Computed values

| compound | space group | case | functional | remark | result |
|---|---|---|---|---|---|
| Mn3HgS4 | Pmm2 | - | HSE12s | not the ground state | largest local magnetic moment (spin contribution) 4.594 Bohr magnetons |
| VCuSn2 | P4/mmm | - | r2SCAN meta-GGA | not the ground state; doubtful | formation enthalpy 0.29 eV/atom |
| ZnCoAl4O8 | F-43m | - | r2SCAN+rVV10 | - | net magnetic moment μ 0.21 μB per atom |
| C12H14N4O6Zn | P-1 | - | PBEsol+D3 | doubtful | hole effective mass (harmonic mean over directions) 2.815 m₀ |
| Ir4AgCu | Amm2 | -1.2% uniaxial strain along [010] | r2SCAN meta-GGA | - | longest Ag bond length in the first coordination shell 2.789 Å; average transverse strain 0.330 % |
| Sn3SiC | Cm | - | r2SCAN meta-GGA | - | mass density 5.620 g/cm³; average nearest-neighbor distance ⟨d_NN⟩ 2.308 Å; lattice parameter a 13.28 Å; lattice constant b 4.022 Å; lattice parameter c 9.980 Å; cell angle beta (conventional cell) 118.5 degrees |
| TaPt4S6Se4 | P3m1 | - | rev-vdW-DF2 | - | formation enthalpy -0.52 eV/atom |
| Cu4NiSn | C2 | - | HSE06 hybrid DFT | - | K_0 127 GPa |
| VPtSe2Te2 | P3m1 | - | DFT-LDA | - | net magnetic moment μ 0.22 μB per atom |
| ordered Hg0.75Zn0.25S0.5Te0.5 | P3m1 | (0001)-plane biaxial strain: +1.2% | SevenNet-l3i5+D3(BJ) (machine-learned potential) | - | volume per atom 29.0 Å³/atom |
| Mn4Ga2GeC | P-3m1 | - | r2SCAN meta-GGA | - | electronic DOS in a window of about ±0.2 eV centered on the Fermi energy 0.486 states/eV per atom; spin polarization near the Fermi level -34.48 %; largest local magnetic moment (spin contribution) 3.597 Bohr magnetons |
| FePd6Ni2 | Fmmm | (001)-plane biaxial strain: +2.4% | DFT (PBEsol) | - | volume per atom 13.6 Å³/atom |
| Mg2Hg3Zn2S7 | R3m | - | DFT (PBEsol) | - | volume per atom 22.8 Å³/atom |
| In3AlP2Sb2 | Cm | - | r2SCAN meta-GGA | - | CBM effective mass 0.07 m₀ |
| ordered Ga0.625Al0.375As | R3m | - | PET-OMAD-S (machine-learned potential) | - | formation enthalpy -0.35 eV/atom |
| C10H2F4O2Se | P-1 | - | DFT-LDA | doubtful: it includes the strain energy of another functional's geometry | formation enthalpy -0.46 eV/atom |